Simulation summary

According to HSE03, LaSr$_3$Pd (I4mm) (remark: doubtful: the average over energy may be far from the value at the Fermi level itself, and can even change the other way) has an average DOS within approximately ±0.2 eV of the Fermi level of 0.909 states/eV per atom.
At the DFT-PBEsol level, Mn$_3$Ni$_5$ (Cmmm) ([010] axis strained by +2%, remaining dimensions unchanged) shows a net spin moment of 1.65 μ_B/atom.
At the DFT (LDA) level, Mo2CoGe (F-43m) shows a mean atomic volume of 13.5 Å³ per atom.
According to DFT-HSE06, ScTa2Ga4 (I4/mmm) has an average DOS within approximately ±0.2 eV of the Fermi level of 0.286 states/eV per atom, a Hill shear modulus of 83.00 GPa, an aggregate Young's modulus Y (VRH) of 207.2 GPa, an elastic stiffness c11 of 215.7 GPa, an elastic stiffness c12 of 116.6 GPa and an elastic stiffness c13 of 69.21 GPa.
At the DFT-PBEsol level, MnNiGa$_2$ (P4/mmm) shows a theoretical density of 8.575 g/cm^3, a mean NN distance of 2.520 Å, a lattice parameter along the a axis of 2.714 Å, a cell length c of 6.655 Å and a Ni-site bond length averaged over the 12 nearest neighbours of 2.572 Å.
At the DFT (LDA) level, Ta$_5$Ni (P6$_3$/mmc) shows an average DOS within approximately ±0.4 eV of the Fermi level of 0.926 states/eV per atom.
At the r2SCAN+rVV10 level, Ga$_4$Al$_2$N$_3$AsP$_2$ (R3) shows an average DOS within approximately ±0.4 eV of the Fermi level of 0.068 states/eV per atom.
In experiments on Zn2In2S5 (R3m), the band gap is 2.7 eV (IIIa, 300 K, direct, E perpendicular to c, absorption). According to HSE06+D3, Zn$_2$In$_2$S$_5$ (R3m) has a calculated band-gap energy of 1.03 eV.